Calculated properties

HfZr2GeO8 (No. 121); PBEsol; highest phonon frequency at q = 0 for the cell used in the calculation: 738.3 cm^-1; ΔH_mix relative to Zr3GeO8 (I-42m) and Hf3GeO8 (I-42m): -1.446 meV per atom
RbKCdS2 (No. 119); evGW0@r²SCAN; calculated smallest direct gap: 2.496 eV
La3AlS6 (No. 156); PET-OMAD-S+D3(BJ) (machine-learned potential); C11: 42.64 GPa; C12: 109.1 GPa; C13: 52.83 GPa; C33: 72.66 GPa; C44: 32.71 GPa
InGa2Al3Sb6 (P3m1), -1% biaxial strain in the (11-20) plane; r²SCAN+SOC; V/N: 29.7 Å³ per atom
CoPd5 (No. 65); LDA; density of electronic states g(E) within roughly 0.2 eV on either side of the Fermi level: 1.562 states/eV per atom; spin polarization near the Fermi level: -52.40 %; maximum site-projected spin moment: 2.060 Bohr magnetons
La2Sc2InN5 (No. 160); rev-vdW-DF2; direction-averaged hole mass m_h (harmonic mean): 0.728 m_0
Cd3Hg2S5 (No. 160), -1% axial strain in the [0001] direction; r²SCAN; V/N: 25.5 Å³ per atom
In5N3As2 (No. 160); PET-OMat-S (machine-learned potential); incompressibility: 73 GPa
YAu4CuGa2 (No. 123); r²SCAN; density of electronic states g(E) within roughly 0.2 eV on either side of the Fermi level: 0.357 states/eV per atom
In3AlS6 (No. 8); rVV10 (remark: doubtful); m_e*: 0.65 m_0
Mg2NbAg3 (No. 123); PBEsol; lowest zone-center optical phonon frequency (negative if imaginary): 69.76 cm^-1; phonon-limited in-plane resistivity ρ_ab at room temperature: 9.055 μΩ cm; phonon resistivity ρ_ph parallel to c at room temperature: 23.91 μΩ cm; 300 K electron mean free path: 11.53 nm
YAl2 (P6/mmm); HSE06 (remark: without LO-TO splitting); highest phonon wavenumber at q = 0 (without LO–TO splitting): 366 cm^-1